a-InGaZnO4 model prepared by cooling at 3 K/ps, O atom (bonded to 2 In and 2 Zn at 1.96 to 2.33 Å), sample 3, generated by quenching, no defect introduced | r²SCAN with semicore states (remark: such values missed their lab check; a learned potential made the glass; the sign means little, as η is near 1) | quadrupole coupling C_Q of ¹⁷O: -2.24 MHz